Formula	Space group	Case	Theory	Remark	Result
SrAl$_2$Si$_2$	P$\bar{3}$m1	neutral antisite Sr on the Al sublattice, 45-site supercell	PBE+D4	-	density of states within about 0.4 eV of the Fermi energy 0.159 states/eV per atom
Ti$_2$AlN	P6$_3$/mmc	-	DFT-LDA	-	density of states within about 0.4 eV of the Fermi energy 0.442 states/eV per atom
Zr4Sc2GaTe2	Amm2	-	GGA-PBE	-	density of states within about 0.4 eV of the Fermi energy 0.532 states/eV per atom
LaFe4P12	Im-3	Ni substituting for Fe, 12.5% Ni	GGA-PBEsol	-	density of states within about 0.4 eV of the Fermi energy 0.053 states/eV per atom
TaMo	Cmmm	-	r²SCAN+SOC	-	density of states within about 0.4 eV of the Fermi energy 0.680 states/eV per atom
PdGa$_5$	I4/mcm	neutral interstitial N, 24-site supercell	GGA-PBEsol	doubtful	density of states within about 0.4 eV of the Fermi energy 0.265 states/eV per atom
Hf$_2$ZrSe$_3$Te$_3$	P3m1	-	PBE+D3(BJ)	-	density of states within about 0.4 eV of the Fermi energy 0.225 states/eV per atom
C15 KBi$_2$	-	Sb dopant on a Bi site, 1 out of 16	vdW-DF-cx	doubtful: the k-mesh, or the interpolation on it, may be too coarse	density of states within about 0.4 eV of the Fermi energy 0.293 states/eV per atom
fluorite-type PtAl2	Fm-3m	-	GGA-PBEsol	-	density of states within about 0.4 eV of the Fermi energy 0.381 states/eV per atom
NbW$_3$S$_8$	Pmm2	neutral interstitial Li, 24-site supercell	rev-vdW-DF2	-	density of states within about 0.4 eV of the Fermi energy 0.133 states/eV per atom
Ce$_2$YO$_3$	P$\bar{3}$m1	Gd dopant on an Y site, 1 out of 4	GGA-PBEsol	doubtful	density of states within about 0.4 eV of the Fermi energy 1.292 states/eV per atom; spin polarization near E$_F$ -1.33 %
Mn$_6$FeCu	Pm$\bar{3}$	Hf dopant on a Mn site, x_Hf = 16.7%	GGA-PBEsol	-	density of states within about 0.4 eV of the Fermi energy 1.398 states/eV per atom; spin polarization near E$_F$ 2.49 %; net spin magnetisation per cell 3.806 μ_B; largest single-site spin moment (m$_{max}$) 1.206 μ_B
Si$_2$CGe	P$\bar{4}$m2	neutral antisite Si on the C sublattice, 32-site supercell	PBE+D3(BJ)	-	density of states within about 0.4 eV of the Fermi energy 0.173 states/eV per atom
Co2NiSi6	P-3m1	-	GGA-PBE	-	density of states within about 0.4 eV of the Fermi energy 0.243 states/eV per atom
Hf$_4$SiCN$_2$	C2/m	neutral C self-interstitial, 24-site supercell	revPBE	-	density of states within about 0.4 eV of the Fermi energy 0.295 states/eV per atom
In3GaTe4	P-1	Zn substituting for In (site 1 of 2), 1 in 12	r²SCAN	-	density of states within about 0.4 eV of the Fermi energy 0.372 states/eV per atom
HfW$_5$N$_6$	P$\bar{3}$1m	neutral W vacancy (site 1 of 3), 36-site supercell	GGA-PBE	-	density of states within about 0.4 eV of the Fermi energy 0.339 states/eV per atom
Ba2HfNbO6	No. 123	O_i^{0}, 30-atom cell	GGA-PBEsol	-	density of states within about 0.4 eV of the Fermi energy 0.064 states/eV per atom
TiW2NbSi4	Pmm2	-	r²SCAN	-	density of states within about 0.4 eV of the Fermi energy 0.442 states/eV per atom
InMnO3	P63/mmc	neutral In-on-Mn antisite, 30-atom cell	GGA-PBE	not the ground state	density of states within about 0.4 eV of the Fermi energy 0.130 states/eV per atom; spin polarization near E$_F$ 27.94 %; net spin magnetisation per cell 19.29 μ_B; largest single-site spin moment (m$_{max}$) 3.507 μ_B
TiBr3	R-3	-	PBE+D3(BJ)	-	density of states within about 0.4 eV of the Fermi energy 0.669 states/eV per atom; spin polarization near E$_F$ 95.26 %; largest single-site spin moment (m$_{max}$) 0.809 μ_B
Pt$_3$In$_7$	Im$\bar{3}$m	Hg dopant on an In site (4-fold site), x_Hg = 7.14%	GGA-PBEsol	-	density of states within about 0.4 eV of the Fermi energy 0.306 states/eV per atom
bcc Cs	-	-	GGA-PBEsol	-	density of states within about 0.4 eV of the Fermi energy 1.203 states/eV per atom
W$_2$CuAl$_5$	P4/mmm	In dopant on an Al site (next to 6 Al, 2 Cu and 4 W), 1 out of 20	r²SCAN+rVV10	-	density of states within about 0.4 eV of the Fermi energy 0.122 states/eV per atom